DFT results

We ran r²SCAN on tetragonal Sc3Pd4Sn [P4/mmm] and found that its mean Bader basin volume (Sc) is 10.7 Å³, its mean Bader basin volume (Pd) is 22.4 Å³ and its mean Bader basin volume (Sn) is 20.5 Å³.
We ran r²SCAN+rVV10 on NH4(H2O2)F [Pnma] and found that its electron density of states mass is 6.0 m_e, its effective density of conduction states at 300 K is 3.7e+20 per cm³, its distance to the next conduction band is 0.00 eV, its hole density of states mass is 34 m_e, its effective density of valence states at 300 K is 4.9e+21 per cm³ and its distance to the next valence band is 0.00 eV.
When Cs2LiPS4 [P-1] is calculated with r²SCAN+rVV10, the nearest neighbours (P–S) is 2.04 Å, the nearest neighbours (Li–S) is 2.41 Å and the nearest neighbours (Cs–S) is 3.39 Å.
When orthorhombic Ba3Sr2Ca [Cmmm] is calculated with r²SCAN, the log moment slope with log volume is 0.10 and the hydrostatic bulk modulus is 9.8 GPa.
We ran r²SCAN on Y2IrAuAl4 [Amm2] and found that its resistivity times mean free path along worst axis is 43.5 ×10⁻¹⁶ Ω m².
We ran r²SCAN+rVV10 on Y5Al2Sb2 [Cmce] and found that its log moment slope with log volume is 1.43 and its hydrostatic bulk modulus is 65.7 GPa.
When tetragonal Hf2MnIr [P4/mmm] is calculated with r²SCAN, the resistivity times mean free path along worst axis is 58.6 ×10⁻¹⁶ Ω m².
When Y4CPSe2 [P2/m] is calculated with r²SCAN, the resistivity times mean free path along worst axis is 31.2 ×10⁻¹⁶ Ω m².
We ran r²SCAN on monoclinic Ni4GaGe3 [Cm] and found that its interband ε2 (3 eV) is 12 and its interband ε2 (5 eV) is 13.
We ran r²SCAN on Hf4Se [I-42d] and found that its reflectance (450 nm) is 50 %, its reflectance (550 nm) is 53 %, its reflectance (633 nm) is 55 % and its reflectance (650 nm) is 54 %.
When tetragonal Mg30CoFeO32 [P4/mmm] is calculated with r²SCAN+U, the energy above hull is 6 meV/atom and the density is 3.77 g/cm³.
When MgNiP4O12 [C2/c] is calculated with HSE, the calculated least direct gap is 6.10 eV.